Computed values

r2SCAN gives the orthorhombic YTa2NbO6 (001) surface (Cmcm) an ionization energy (IE) calculated with a semilocal XC functional of 2.78 eV and a CBM depth below vacuum (semi-local functional) of 1.22 eV.